{"compound": "orthorhombic V3CoNi2Si3", "space_group": "Pnma", "system": "(021) surface plane", "method": "DFT (r2SCAN)", "surface energy σ [J m-2]": 2.69}